HSE06 on r2SCAN geometries predicts that a Zn atom (neighbours O at 1.88, 1.88 and 1.90 Å; nearest metal Zn at 2.80 Å; 1.69 Å from the defect) at an O vacancy with one H 4.0 Å away (charge 0; as H on metal; the missing O was bonded to 1 Ga and 3 Zn; the metals nearest to the vacant site are Zn at 1.6 Å, Zn at 1.7 Å, Zn at 1.8 Å, Zn at 3.5 Å and Zn at 3.5 Å) in a-In–Ga–Zn–O with cation ratio In:Ga:Zn = 1:3:6 (remark: not checked against measurements; a learned potential made the glass; the isotropic part lacks core polarization; this form is never the stable one in HSE06) has a zinc-67 isotropic hyperfine constant of -8.2 MHz, a principal ⁶⁷Zn hyperfine coupling constant of smallest magnitude of -1.7 MHz, an intermediate-magnitude principal value of the ⁶⁷Zn hyperfine tensor of -10.4 MHz and a largest-magnitude principal value of the ⁶⁷Zn hyperfine tensor of -12.6 MHz.